First-principles data

FeAg [R-3m], +1.6% biaxial strain in the (10-10) plane, other dimensions held / EAM (force field) / E$_{strained}$ − E$_{unstrained}$: 7.018 meV atom⁻¹ / direction-averaged in-plane stress σ$_{ip}$ (positive for tension): 4.638 GPa